Simulation summary

[DD-PBE0 on HSE06 geometries] anatase titanium dioxide, complex of yttrium on the titanium site and nitrogen on the oxygen site, charge -1, spin 1/2, about C2v symmetry, nucleus: O with 3 Ti at 1.92 to 1.99 Å, 2.7 Å from the atom with the most spin, mean of 4 alike (remark: this charge is never the stable one): isotropic ¹⁷O HFCC = -11.9 MHz, ¹⁷O anisotropic hfi parameter (A∥ − a)/2 = -6.87 MHz, oxygen-17 quadrupole coupling constant (QCC) = -0.92 MHz, net spin within the atom's Voronoi cell = 0.042 electrons
[optB88-vdW//rev-vdW-DF2] the reaction RhCl(CO)* → RhCl* + CO* on Rh(100) (remark: this method puts whole depositions too far uphill): ΔEr (each adsorbed species calculated separately) = 0.09 eV
[r2SCAN+rVV10] glassy ZrO2, one triplet O2 molecule, guest stationary in the most stable position of one cell, its centre 2.26 Å from the nearest atom of the empty glass, nearest guest–host pair O–O at 2.31 Å (remark: a learned potential made the glass; the search can miss sites where the gas takes an electron or reacts): rigid-host harmonic ω_max of the guest = 1490 1/cm, harmonic vibrational frequency of the guest's 2nd highest mode with the glass atoms frozen = 300 1/cm, ω_harm of the guest (3rd highest mode, fixed host) = 270 1/cm, guest harm. vib. freq. (4th highest, glass fixed) = 220 1/cm, guest harm. vib. freq. (5th highest, glass fixed) = 180 1/cm, guest harm. vib. freq. (6th highest, glass fixed) = 130 1/cm
[HSE06] germanium, complex of a monovacancy and a bismuth substitutional, at the measured lattice, charge 0, spin 1/2, about Cs symmetry, nucleus: Ge with 4 Ge at 2.45 to 2.46 Å, 4.18 Å from the atom with the most spin, mean of 2 alike (remark: probably depends on the cell's size; sensitive to the k-mesh; rough, as it's sensitive to the k-mesh; the isotropic part lacks core polarization): ⁷³Ge Fermi contact hyperfine interaction = -3.97 MHz, ⁷³Ge axial hyperfine parameter b (defined by A∥ = a + 2b) = -2.04 MHz
[PBEsol on r2SCAN geometries] nickel disilicide (Fm-3m), vacancy-mediated migration of iron, on the Ni sublattice, in a pair with one Ni vacancy (remark: not checked against measurements): binding energy of the solute–vacancy pair (positive values mean binding) = -0.01 eV
[PBEsol on r2SCAN geometries] trimolybdenum silicide (Pm-3n), platinum interstitial defect (remark: not checked against measurements; a lower, disordered structure isn't counted): Pt defect formation energy (reference: elemental bulk Pt) = 5.76 eV
[DD-PBE0 on HSE06 geometries] gallium nitride, complex of magnesium on the gallium site and magnesium on the gallium site, net charge -1, electron spin 1/2, roughly Cs local symmetry: summed spin population Σρ(Ga) = -0.02 electrons, summed spin population Σρ(Mg) = 0.03 electrons, summed spin population Σρ(N) = 0.99 electrons
[PBEsol ΔSCF on r2SCAN+rVV10 geometries] bare cubic TaN(100), distorted, surface Ta atom (bonded to H and 5 N; 0.6 Å below the adsorbate-free surface's top heavy atom; one of 3 alike) beside intact adsorbed trisilylamine, coverage 0.65 per nm² (remark: its lab check passed, but had no case like this; the thin slab distorts; the surface is metastable, as it has a lower form; the slab is probably too thin, so it may be 0.4 eV off; its calibration, in a metal, may not carry over; at best metastable, as a reacted form is lower; a bond of the surface opens): binding energy of the Ta 4f7/2 photoemission line (zero at the Fermi level, calibrated using one measured line) = 23.53 eV
[ωB97M-V//ωB97X-D3(BJ)] gaseous RuCl2I2 (remark: a ground state's spin is unsure): ground-state multiplicity = 1
[r2SCAN+rVV10] glassy SnO2, one H2 molecule, at one cell's bottleneck, in a ring of 4 Sn and 4 O atoms, centred 1.6 Å from the nearest atom of the undisturbed glass, closest contact H to O 1.79 Å, at the transition state (remark: a learned potential made the glass; for the intact gas, which may also react with the glass): rigid-host harmonic ω_max of the guest = 4120 1/cm, harmonic vibrational frequency of the guest's 2nd highest mode with the glass atoms frozen = 1410 1/cm, ω_harm of the guest (3rd highest mode, fixed host) = 1030 1/cm, guest harm. vib. freq. (4th highest, glass fixed) = 900 1/cm, guest harm. vib. freq. (5th highest, glass fixed) = 370 1/cm
[r2SCAN with half a core hole] amorphous In-Ga-Zn oxide (In:Ga:Zn = 2:1:2), O atom (neighbours Ga at 1.86 Å (which has 5 O), Zn at 2.01 Å (4 O), In at 2.08 Å (5 O)), defect-free, quenched sample 5, 1 eV broadening, energy scale calibrated to ZnO's measured peak (remark: not checked against measurements; a learned potential made the glass): O K-edge XANES peak height (absolute cross section, peak 1 of 3) = 1.00 Mb, maximum cross-section σ_max of O K-edge absorption peak 2 of 3 = 1.06 Mb, O K-edge absorption cross section at the 3rd of 3 peaks = 0.61 Mb
[HSE06 ΔSCF on r2SCAN+rVV10 geometries] clean a-Al2O3 slab, C atom (bonded to 2 O and C) of intact adsorbed acetic acid, θ = 0.90 nm⁻² (remark: not checked against measurements; one small patch, and a learned potential made the glass; at best metastable, as a reacted form is lower; less sure, as electrons probably drifted into a level that the hole pulls down): BE(C 1s) − BE(C 1s, C bonded to 2 O and C in AcOH gas) = 0.72 eV
[LAK ΔSCF on r2SCAN geometries] amorphous In-Ga-Zn oxide (In:Ga:Zn = 5:1:3), nearest metal to an H on metal at an O vacancy holding one H (charge +1) (remark: not checked against measurements; a learned potential made the glass): 1σ width of the Ga 2p core-level shift (CLS) distribution for the 5 sites where that species is Ga = 0.24 eV
[LAK with a full core hole on r2SCAN geometries] amorphous 1:2:1 indium-gallium-zinc oxide, O atom (of those within 4 Å) whose 1s level changes most at an O vacancy (charge 0) (remark: such values missed their lab check; a learned potential made the glass; some sites include a lasting rearrangement of the glass): mean O K-edge absorption onset over 32 sites (cross-section threshold 0.25 Mb, 1 eV broadening, calibrated to the measured ZnO peak) = 531.91 eV, lowest O K-edge XAS onset energy among 32 sites (at a cross section of 0.25 Mb, broadened by 1 eV, aligned to the experimental ZnO peak) = 530.45 eV, upper end of the range of oxygen K-edge onsets across 32 sites (defined at 0.25 Mb, 1 eV spectral broadening, energy axis calibrated with the measured ZnO peak) = 533.03 eV, site-to-site variation in the oxygen K-edge onset (1σ, 32 sites) = 0.55 eV, mean O K-edge onset energy of the 7 sites coordinated by 2 Ga and 1 Zn (at a cross section of 0.25 Mb, 1 eV broadening, aligned to the experimental ZnO peak) = 532.30 eV, mean O K-edge onset energy of the 3 sites coordinated by 2 In and 1 Ga (at a cross section of 0.25 Mb, 1 eV broadening, aligned to the experimental ZnO peak) = 531.23 eV
[PBEsol ΔSCF on r2SCAN+rVV10 geometries] HfO2(-111) (monoclinic, hydroxylated, 2.3 terminal OH + 2.3 bridging OH + 2.3 H2O per nm²), N atom (in C9H17N2Zr; bonded to 2 C and Zr; N-C 1.44 Å, N-Zr 2.08 Å) of the adsorbed product of the step O-H* + ZrCp(NMe2)3 → O-Zr(C5H5)(NMe2)2* + HNMe2, θ = 0.76 nm⁻² (remark: its lab check passed, but had no case like this; the product may have lower forms): N 1s core ionization energy (relative to the vacuum level of the surface with no adsorbate, calibrated using one experimental peak) = 402.48 eV
[ωB97X-D3(BJ)] pre-reaction complex of the gas-phase ligand exchange RhCl(CO)2 + GeH4 → RhH(CO)2 + GeH3Cl, multiplicity: singlet: entropy minus the summed entropies of the isolated reactants, all at 1 bar and 298 K = -135.3 J/(mol K), length of the additional Rh-Ge bond between the two reactants = 2.61 angstrom, Rh-Ge Mayer bond order (extra bond between the reactants) = 0.42, q_Hirshfeld (first reactant fragment) = -0.10 e
[rev-vdW-DF2] surface decomposition of CH3C* to CH2C* + H* on the Al termination of NiAl(100) (remark: not checked against measurements): ΔEr (each adsorbed species calculated separately) = 0.03 eV
[r2SCAN] an extra Pd atom in amorphous Si3N4, Fermi level at mid-gap (remark: not checked against measurements; a learned potential made the glass; the guest binds to a flaw of the glass in some cells): thermodynamically stable charge state = 0.00 e
[HSE06 ΔSCF on r2SCAN geometries] amorphous oxide of In and Ga in the atomic ratio 2:1, Ga atom (with a share of the trapped electrons; neighbours O at 1.85, 1.87 and 1.89 Å; nearest metal In at 2.79 Å; 1.69 Å from the defect) at an O vacancy (charge 0; the missing O was bonded to 2 In and 1 Ga; nearest metals In at 1.6 Å, Ga at 1.7 Å, In at 2.6 Å, In at 3.3 Å and In at 3.6 Å) (remark: not checked against measurements; a learned potential made the glass): core-electron binding energy shift ΔCEBE of Ga 2p from the Ga mean in the defect-free film = -0.62 eV
[r2SCAN] amorphous 2:3:1 indium-gallium-zinc oxide, O atom (neighbours Ga at 1.90 Å (which has 4 O), In at 2.11 Å (5 O), In at 2.25 Å (5 O), In at 2.29 Å (4 O); 2.61 Å from the defect) at an O vacancy with one H 3.4 Å away (charge 0; as H on metal; the missing O was bonded to 2 In and 2 Ga; the metals nearest to the vacant site are In at 2.2 Å, In at 2.3 Å, Zn at 2.4 Å, In at 2.7 Å and Ga at 3.2 Å) (remark: a learned potential made the glass; this form is never the stable one in HSE06): l = 0 component of the spin population in the atom's PAW augmentation sphere = 0.018 electrons, atomic p spin population (PAW sphere) = 0.048 electrons
[PBEsol on HSE06 geometries] a-HfO2/a-In3GaZn2O8 stack, O vacancy (charge 0; 0.4 Å into the amorphous HfO2 from the interface; nearest its centre are Zn at 1.7 Å, In at 1.9 Å and Hf at 2.3 Å) in a stack (remark: atoms' shifts narrowly missed their lab check; one small model of the interface): defect-induced O 1s core-level binding-energy shift without final-state effects, for an individual atom 3.5 Å from the defect centre = -0.07 eV, defect-induced O 1s core-level binding-energy shift without final-state effects, for an individual atom 3.7 Å from the defect centre = -0.25 eV, defect-induced Zn 2p core-level binding-energy shift without final-state effects, for an individual atom 3.7 Å from the defect centre = -0.07 eV, defect-induced O 1s core-level binding-energy shift without final-state effects, for an individual atom 3.8 Å from the defect centre = -0.31 eV, defect-induced O 1s core-level binding-energy shift without final-state effects, for an individual atom 3.9 Å from the defect centre = -0.15 eV
[HSE06 at r2SCAN's lattice] aluminum nitride, complex of a nitrogen monovacancy and beryllium on the aluminum site, charge state -1, Cs symmetry: average distance between the defect Be atom and 3 neighboring N atoms = 1.719 angstrom
[RPBE//rev-vdW-DF2] reaction Co(Me-amd)2* → Co(CH3NC(CH3)NCH2)(Me-amd)* + H* on Co/Si-terminated CoSi(100) precovered with 6.4 Cl per nm², 1.56 nm² cell, Me-amd: N,N'-dimethylacetamidinate (remark: the barrier may be far too high, as the path may not begin at the reactant's lowest pose; the surface itself rearranges; the layer rearranges into a higher form than its reference, and a lower one may exist; the barrier may be too low, as DFT didn't follow the whole path; the reactant is unbound in this method, so this means little): forward barrier Ea,fwd, referenced to the adsorbed reactant = 1.08 eV
[PBEsol] Ar at the Σ5 (210)/[001] symmetric tilt GB in body-centred cubic Mo, one impurity atom per 0.89 nm² (remark: the same calculation in r2SCAN missed its lab check): solute segregation energy to the lowest-energy site from a substitutional site in bulk Mo (negative if bound) = -1.79 eV
[HSE06-D3(BJ)//r2SCAN+rVV10] SnF4 (001) surface, reaction Sn* + 4 F* + PEt3(g) → Sn vacancy + SnF4(PEt3)(g) at a top Sn atom (originally bonded to 6 F), simulation cell with a 1.65 nm² cross-section parallel to the surface (remark: not checked against measurements): ΔE_rxn per atom removed (overall reaction) = 2.41 eV
[r2SCAN] Y2O3 (Ia-3), bixbyite-type structure, in tension along [100], other stresses relaxed (remark: this method missed its lab check; in r2SCAN an instability sets in before the peak): ideal strength in tension (first peak of the true stress vs. strain curve) = 38.4 GPa, σ_ideal/E = 0.260
[r2SCAN] Al vacancy near the interface of pseudomorphic Al0.25Ga0.75N on GaN(0001), 1.0 Å into Al0.25Ga0.75N from interface 2, N-face GaN (000-1) / Al0.25Ga0.75N, 4-fold N coordination (remark: one site in one model; one charge is only metastable; the defect moves or rebonds away from this site; the same calculation in HSE06 missed its lab check): Et − Ev (+4/+3), GaN = -0.48 eV
[r2SCAN+rVV10] one Sr atom on free-standing monolayer 1H-MoS2 with O in place of one S of the upper face, where it lands from below: Sr Bader charge = 1.58 e, d_min(Sr–S) = 2.77 angstrom, d_min(Sr–Mo) = 3.55 angstrom
[r2SCAN+rVV10//rev-vdW-DF2] CH3CH2OH(ads) on Ir(111) with an initial EtCp coverage of 1.9 per nm², 1.61 nm² of surface per periodic cell (remark: the same calculation in rev-vdW-DF2 missed its lab check on clean surfaces; the clean surface's cell may differ in width; it binds differently on the clean surface): change in E_ads with respect to the pristine surface (positive = less strongly bound) = 0.25 eV
[HSE06] Zn_Al near the a-Al2O3/a-InGaZn4O7 interface, interface 2, depth 5.1 Å into a-Al2O3, 5 oxygen neighbors (remark: one site in one model; shallow levels aren't counted; includes a wider rearrangement of the stack): stable charge state q at EF = EV (amorphous InGaZn4O7) = 1 e, equilibrium charge state at EF = EC in a-InGaZn4O7 = -1 e
[HSE06//r2SCAN+rVV10] silicon (111) surface, initially bare with a (2×2) adatom and rest-atom structure, with 5.2 × 10¹⁴ I atoms/cm² adsorbed, removal of one surface atom as SiI4(g), simulation cell with a 1.53 nm² cross-section parallel to the surface (remark: not checked against measurements; a rebuilt layer, which a real surface needn't reach; an upper bound): E_rem, lowest value among the sites found, any ligands sourced from the surface = 5.94 eV
[r2SCAN+rVV10] polar orthorhombic (Pca21) ZrO2 with Ti on 12.5% of the cation sites, (111) film at -2% biaxial strain, one quasi-random Zr28Ti4O64 cell, uniform polarization reversal with oxygen crossing the cation planes, through Pbcm (remark: not checked against measurements): polarisation switching barrier = 83.9 meV per formula unit, energy of the switched state relative to the initial state, with the dopant sites unchanged = -4.7 meV per formula unit, c-axis spontaneous polarization, half the polarization change on switching = 66.0 μC/cm², out-of-plane Ps = 39.3 μC/cm²